DFT results

At the MS1 level, Ti2CuAl3 (space group P6_3/mmc) (remark: doubtful: it includes the strain energy of another functional's geometry) shows a formation enthalpy of -0.4 eV atom⁻¹.
At the SevenNet-0 (machine-learned potential) level, CoCuAl2 (space group Fm-3m) shows a compression modulus of 149 GPa.
According to r2SCAN, MgAu5Al2 (space group Cmmm) has an average distance between Au and its 12 nearest neighbours of 2.922 Å.
According to r2SCAN, BaRh2GaAs (space group I4mm) has a cell length a of 4.200 Å and a cell length c of 12.11 Å.
At the TPSS level, a Cd_{Ga} center in Mg5GaSn (space group P4/mmm) (substituted fraction x = 1/8) (remark: doubtful: it includes the strain energy of another functional's geometry) shows a ΔE_sub of 0.5 eV.
According to LDA, Sc substituting for Fe (next to 4 Al and 4 Fe) in Fe3Al (space group Fm-3m) (1 in 24) (remark: doubtful: it includes the strain energy of another functional's geometry) has a ΔE_sub of 0.7 eV.
According to PET-MAD-S 1.6 (machine-learned potential), InGaB3Sb5 (space group Cm) has a mean atomic volume of 23 Å^3/atom.
According to optB88-vdW, Lu substituting for Y (next to 6 Te) in Y5PtTe4 (space group Fmmm) (1 in 15) (remark: doubtful: it includes the strain energy of another functional's geometry) has a ΔE_sub of 0.5 eV.
At the PBEsol level, ZrAl2Si (space group I4/mmm) shows a compression modulus of 119 GPa.
According to PET-OMat-S (machine-learned potential), a neutral He_{i} center in AcZn2PN4 (space group I-42m) (32-atom simulation cell, with respect to the elemental phases) has a formation energy of 1.8 eV.
According to r2SCAN, the (11-20) surface of MgPt2Zn2Ga2 (space group R-3m) (8.6 Å film) has a mean nearest-neighbor separation of 2.540 Å, a distance between the top and bottom atomic planes of the slab of 6.878 Å and a closest atom–atom distance of 2.442 Å.
According to MACE-MPA-0 (machine-learned potential), a P_{S} center (site 3 of 3) in Sc6GeS5 (space group C2/m) (substituted fraction x = 1/20) has a ΔE_sub of 0.5 eV.
According to PBEsol+DMFT, a (010) film of MnB4 (about 11 Å thick) has a highest long-lived on-site d-electron moment in the paramagnetic (PM) phase of 0.455 μB, a maximum equal-time d-shell moment of 1.942 μB and a quasiparticle mass enhancement 1/Z of 1.585.
According to r2SCAN, SnSi3C2Ge2 (11-20) (space group P3m1) (3.6 Å slab) has a γ_surf of 0.7 J/m².
According to r2SCAN, Nb substituting for V (15-fold site) in V3C (space group Cmcm) (1 in 18) has a cell length a of 2.999 Å, a cell parameter along the b axis of 8.546 Å, a cell length c of 6.819 Å, an average distance from the dopant site to its 15 nearest neighbors of 2.712 Å and a change in cell volume per atom of 1.861 %.
At the r²SCAN+rVV10 level, Co6NiCu3 (space group P3m1) shows a N(E) within ~0.4 eV of EF of 0.718 states/eV per atom, an electron spin polarization in an energy window around EF of -61.27 % and a largest on-site spin moment of 1.895 μB.
According to HSE06, a (010) slab of GaAl2N3 (~14 Å thick ({110} of the parent cubic lattice), outermost Al replaced by In) has an ionisation energy of 5.8 eV.
At the rev-vdW-DF2 level, a nanosheet of Sb4SSeTe4 (space group Cm) (2-layer) (remark: doubtful) shows an ionisation energy of 4.6 eV.
According to WC, a nanosheet of Ga2TeS has an ionisation energy of 5.5 eV.
At the r²SCAN+rVV10 level, NbPtCu4 (space group F-43m) (remark: doubtful: the average over energy may be far from the value at the Fermi level itself, and can even change the other way) shows a N(E) within ~0.4 eV of EF of 0.464 states/eV per atom.
At the r2SCAN level, BaYBi (100) (space group I4/mmm) (9.8 Å slab) shows a γ_surf of 0.7 J/m².
At the PBEsol level, the (010) surface of Ag2SiTe3 (space group Cc) (13.3 Å film) shows an ionisation energy of 5.2 eV.
According to r2SCAN, a Sb_{Sn} center (9-fold site) in LaRh6Sn4 (space group P-6m2) (substituted fraction x = 1/12) has a N(E) within ~0.4 eV of EF of 0.446 states/eV per atom.
According to r2SCAN, SrPd2Al (space group Pmmn) has a cell length a of 4.299 Å, a cell parameter along the b axis of 6.922 Å, a cell length c of 5.956 Å, a density ρ of 6.135 g cm⁻³, a mean nearest-neighbor separation of 2.722 Å and a closest atom–atom distance of 2.547 Å.
At the r2SCAN level, a neutral As_{In} center (site 3 of 3) in In3Ga3As2Sb4 (space group P3m1) (36-atom simulation cell, with respect to the elemental phases) shows a formation energy of 1.9 eV.
At the r²SCAN+rVV10 level, a neutral Se_{Cr} center (site 1 of 3) in pseudo-hollandite TlCr5Se8 (28 atoms per supercell) shows a calculated occupied-unoccupied gap of 0.000 eV.
According to HSE12s+SOC, Y2SnTe4 (001) (space group C2/m) (6.8 Å slab) (remark: doubtful: it includes the strain energy of another functional's geometry) has a γ_surf of 1.0 J/m².
According to MACE-MPA-0 (machine-learned potential), CrAl2 (001) (space group I4_1/amd) (17.3 Å slab) has a γ_surf of 1.5 J/m².
At the WC level, RhPd4Ni4 (space group I4/mmm) shows a N(E) within ~0.2 eV of EF of 1.407 states/eV per atom, an electron spin polarization in an energy window around EF of -71.56 % and a largest on-site spin moment of 0.939 μB.
At the PBEsol level, a neutral O vacancy in Ba2ZnWO6 (space group Fm-3m) (30-atom cell) shows a calculated widest band gap in the vicinity of the Fermi level of 1.161 eV and a calculated occupied-unoccupied gap of 0.825 eV.
According to r2SCAN, Ta2V (space group P4/mmm) has a N(E) within ~0.4 eV of EF of 1.421 states/eV per atom.
According to PET-OMat-S (machine-learned potential), Ti12Hf3In (space group Imm2) has a mean atomic volume of 19 Å^3/atom.